* ScAl$_{2}$Ga$_{2}$N$_{5}$ (space group I$\bar{4}$m2, No. 119): MACE-MPA-0+D3(BJ) (machine-learned potential) (remark: without LO-TO splitting) highest zone-center phonon frequency 786 cm⁻¹
* C$_{20}$H$_{16}$Cl$_{4}$Cu$_{4}$N$_{4}$ (space group P$\bar{1}$, No. 2): r²SCAN+rVV10 (remark: doubtful: it includes the strain energy of another functional's geometry) formation energy -0.1 eV per atom